Calculated properties

r²SCAN+rVV10 predicts that the reaction P=O + HF → P(F)-OH of one molecule with one P=O bond in phosphosilicate glass (P/Si molar ratio 0.125, simulated as Si₃₂P₄O₇₄) (at one 1.45 Å bond picked as typical, with the attacked P bonded to O at 1.45, O at 1.55, O at 1.55 and O at 1.59 Å, and the double bond's O to 1 P, with the molecule beside it, before it reacts) (remark: the glass is a bond-switching model) has a distance from the attacked P to the double bond's O of 1.45 Å, a d(P–F) between the attacked atom and the F from the molecule of 3.58 angstrom, a distance d(F–H) between the molecule's F and the H being transferred of 0.97 angstrom and a distance from the double bond's O to the transferred H of 4.45 Å.
ωB97X-D3(BJ) gives gaseous NiH(SiHCl2)(PF3)3 a dipole moment μ of 1.46 D.
CCSD(T)//PBE0-D3(BJ) predicts that the gas-phase reaction Rh(hfac)(CO)2 + NH3 → Rh(NH2)(CO)2 + Hhfac (hfac: hexafluoroacetylacetonato) (remark: not checked against measurements) has a reaction enthalpy at 298 K of 170.1 kJ mol⁻¹.
ωB97M-V//r²SCAN+rVV10 gives atomic F adsorbed on amorphous SiO2 with 4.1 Si-CH3 per nm² (coverage 0.69 per nm², reacted: on 1 Si, CH3 came loose from the slab, and in the surface 1 Si-C bond opened) (remark: not checked against measurements; one small patch, and a learned potential made the glass; other products may be lower) an adsorption energy with surface reaction, referenced to the gas-phase molecule (exothermic negative) of -3.04 eV.
scalar-relativistic r²SCAN gives a neutral S atom interacting with a neutral Pt atom in vacuum (sign convention: + for a positive Pt end, state: lowest found) a dipole moment μ at an interatomic distance of 0.3 Å of -5.09 D, a dipole moment μ at an interatomic distance of 0.35 Å of -3.23 D, a dipole moment μ at an interatomic distance of 0.4 Å of -2.43 D, a dipole moment μ at an interatomic distance of 0.45 Å of -1.95 D, a dipole moment μ at an interatomic distance of 0.5 Å of -1.35 D and a dipole moment μ at an interatomic distance of 0.6 Å of 0.19 D.
RPBE//rev-vdW-DF2 gives atomic oxygen on the (111) surface of iridium precovered with 1.9 ethylcyclopentadienyl groups per square nanometer (A = 1.61 nm²) (remark: the same calculation in rev-vdW-DF2 missed its lab check on clean surfaces; the clean surface's cell may differ in width) a change in adsorption energy relative to the clean surface (positive = weaker binding) of 0.12 eV.
PBEsol predicts that polar orthorhombic (Pca21) Hf₀.₅Zr₀.₅O₂ with Mn on 3.12% of the cation sites and compensating vacancies on 1.56% of the O sites (no applied stress, one quasirandom Zr₁₆Hf₁₅MnO₆₃ supercell, single-domain homogeneous reversal, Pbcm-mediated, O crossing from one side of the cation planes to the other) (remark: not checked against measurements) has a ΔE_sw (switching barrier) of 145.9 meV per formula unit, a relative energy of the reversed state (initial state = 0, dopants not redistributed) of 0.5 meV per formula unit and a spontaneous polarization P_s (half the switched charge along c) of 65.9 μC/cm2.
PBEsol ΔSCF on r²SCAN geometries predicts that a Si-for-B substitution next to a missing N atom in BN [No. 216] (charge +2, atom: Si with 3 N at 1.74 Å, part of the defect) (remark: such values missed their lab check; the frozen core may make Si's shifts 10 to 20% too large) has a Si 2p core-level binding energy shift relative to substitutional Si on the B site in charge state +1 of 0.16 eV.
transition-state theory on ωB97M-V//r²SCAN+rVV10 gives TiCl4 adsorbed on a full inhibitor layer of butanethiol (bound by BuSH + OH* → C4H9S* + H2O; 2.7 per nm²) on a-TiO₂ slab with 4.1 surface OH per nm² (supercell area of 1.46 nm²) (remark: not checked against measurements; one patch of a glass that a learned potential made; with estimated vibrations) an Arrhenius parameter E_a of molecular desorption at 250 °C of 1.71 eV, a log10(k_des/s⁻¹) for molecular desorption at 150 °C of -3.3, a log10(k_des/s⁻¹) for molecular desorption at 250 °C of 0.6 and a log10(k_des/s⁻¹) for molecular desorption at 350 °C of 3.3.
HSE06 ΔSCF on r²SCAN geometries gives an O atom (neighbours Zn at 1.97 Å (which has 4 O), Zn at 2.01 Å (5 O), Zn at 2.05 Å (5 O), In at 2.10 Å (6 O)) in amorphous multicomponent oxide with In, Ga and Zn cations in a mole ratio of 1:3:6 (pristine, quenched model 1) (remark: not checked against measurements; a learned potential made the glass) an O 1s chemical shift in binding energy, referenced to the average of all O sites in the defect-free film of -0.38 eV.
r2SCAN predicts that an O atom (bonded to 2 In and 1 Ga; 2.76 Å from the defect) at an O vacancy holding two H (charge 0; as two H on metals; the missing O was bonded to 3 In and 1 Ga; nearest metals Ga at 1.8 Å, In at 2.3 Å, In at 2.7 Å, In at 2.7 Å and In at 3.4 Å) in amorphous multicomponent oxide with In, Ga and Zn cations in a mole ratio of 3:1:1 (remark: such values missed their lab check; a learned potential made the glass) has a C_Q(¹⁷O) of 6.68 MHz and an asymmetry parameter of the nuclear quadrupole interaction of 0.47.
scalar-relativistic LDA predicts that an isolated pair of neutral Li and Kr atoms (lowest electronic state found, relative to the separate atoms) (remark: not checked against measurements) has an energy relative to the separated atoms at R = 0.1 Å of 7564.0 eV, an energy relative to the separated atoms at R = 0.125 Å of 5251.2 eV, an energy relative to the separated atoms at R = 0.15 Å of 3803.8 eV, an energy relative to the separated atoms at R = 0.2 Å of 2180.2 eV, an energy relative to the separated atoms at R = 0.25 Å of 1375.5 eV and an energy relative to the separated atoms at R = 0.3 Å of 937.5 eV.
PBEsol (partly with r²SCAN force constants) + T-matrix and Boltzmann transport gives an Al-for-Si substitution in zincblende GeSi (ordered approximant, net defect charge -1 e, 1×10²⁶ defects/m³, e-ph scattering omitted) (remark: the same calculation in r2SCAN missed its lab check on dopants that give free carriers; the change in the bonds probably reaches beyond the atoms calculated; the real, disordered material conducts heat much less well) an average rate of phonon scattering by defects at 0.5 THz from bond-stiffness changes alone of 0.0043 ns⁻¹, an average rate of phonon scattering by defects at 1 THz from bond-stiffness changes alone of 0.076 ns⁻¹, an average rate of phonon scattering by defects at 1.5 THz from bond-stiffness changes alone of 0.51 ns⁻¹, an average rate of phonon scattering by defects at 2 THz from bond-stiffness changes alone of 4.7 ns⁻¹, an average rate of phonon scattering by defects at 3 THz from bond-stiffness changes alone of 43 ns⁻¹ and an average rate of phonon scattering by defects at 4 THz from bond-stiffness changes alone of 25 ns⁻¹.
HSE06 gives an O vacancy in amorphous InGaZnO4 of low density (4.75 g/cm³) (168-atom sample no. 3, Fermi level at the conduction band minimum, against ½O2) (remark: a learned potential made the glass; not checked against measurements) a combined formation (lowest) and long-range migration energy, E_f + E_b, in the +2 charge state of 4.31 eV.
PBEsol ΔSCF on r²SCAN+rVV10 geometries gives a C atom (bonded to H and 2 C, and to Ti of the surface; one of 4 alike) of intact adsorbed CoCp2 on clean (001) face of TiSi₂ in the C54 structure (0.64 nm⁻² coverage) (remark: not checked against measurements; the thin slab distorts; the surface is metastable, as it has a lower form; partly dissociated, with a bond stretched by over 18%) a XPS chemical shift of C 1s vs. C bonded to 4 H in CH₄(g) (adsorbate-free surface work function added) of -2.56 eV.
LAK gives Heusler InAg₂Y (structure optimized with r2SCAN) a Sharvin conductance per unit area through the (001) plane of 0.402 ×10¹⁵ S/m², a Sharvin conductance per unit area through the (110) plane of 0.406 ×10¹⁵ S/m² and a Sharvin conductance per unit area through the (111) plane of 0.433 ×10¹⁵ S/m².